Computed values

With PBEsol+SOC, we obtain for Rh2AuGe [Fm-3m] (on the lattice of Rh2CuGe) an elastic modulus C44 of 48.29 GPa, a Poisson's ratio νH in the Hill approximation of 0.448, an aggregate compressional wave velocity VP of 5.406 km s⁻¹, a transverse sound velocity vt of the polycrystalline aggregate of 1.653 km s⁻¹ and a Debye characteristic temperature from elastic data of 239.0 K.
With HSE06+BSE, we obtain for GdVO₄ [I4₁/amd, No. 141] (remark: doubtful) an Eb^exc of the direct-exciton ground state of 1.352 eV and a real part of the complex refractive index at 589 nm with excitonic effects of 2.150.